α-quartz SiO2(0001) with 9.7 geminal silanols per nm², after replacing 0.7 OH per nm² by Cl, 1.44 nm² cell
functional: HSE06//r2SCAN+rVV10
highest occupied level of the slab (relative to vacuum): -9.10 eV
lowest unoccupied level of the slab (relative to vacuum): -1.62 eV

Cl/Si(100)-(2×1) with Cl-Si-Si-Cl dimers, etch step Cl2(g) → Cl (on the site's neighbour Si) + Cl (on the site's own Si), with the surface's Si-Si (the named bond) parted (the first reaction of Cl2 near the Si-Si dimer bond of (*O)(*Si)(*SiCl)SiCl; O inserted in one of its back bonds), 1.18 nm² cell
functional: r2SCAN+rVV10
remark: its k-points omit Γ, so the gap may be too wide
highest occupied level of the slab (before the step, relative to vacuum): -6.27 eV
lowest unoccupied level of the slab (before the step, relative to vacuum): -4.56 eV